Simulation summary

Compound & Case & Functional & Result \\
\hline
Ga/Ta-codoped ZrO$_{2}$ in the antipolar Pbca phase, 3.12 cation% Ga and 3.12 cation% Ta & stress-free, one quasi-random Zr30GaTaO64 cell & r2SCAN+rVV10 & unit-cell volume per cation site 33.39 Å3 \\
dissociation step *CF$_{3}$C(O)O → *CF$_{3}$ + *CO$_{2}$ on the (211) facet of Ir & - & harmonic transition-state theory on RPBE//rev-vdW-DF2 & 200 °C forward rate constant, log10(k/s⁻¹) -10.8; 300 °C forward rate constant, log10(k/s⁻¹) -6.6; 400 °C forward rate constant, log10(k/s⁻¹) -3.6; 300 °C reverse rate constant per site at unit coverages, log10(k/s⁻¹) -7.6 \\